Computed values

At the level of a mean-field microkinetic model on r2SCAN+rVV10//rev-vdW-DF2 (worse than guessing on published processes), thermal ALD of ScSi on Sc/Si-terminated ScSi(010) (axes c < a < b) from ScCl3, then Si2Cl6, then H2 (doses: 10 Pa for 2 s then 100 Pa for 10 s then 100 Pa for 10 s, with 5 s purges) (remark: this model missed its lab check; the model has no silicide that is richer in Si; some by-products' volatility is assumed; saturation is unsure, as dense layers rebuild the surface; no growth of ScSi; that may be false, as this functional puts deposition too far uphill) shows a net Sc growth per cycle (200 °C) of 0.00 atoms/nm², a net Sc growth per cycle (300 °C) of 0.00 atoms/nm² and a net Sc growth per cycle (400 °C) of 0.00 atoms/nm².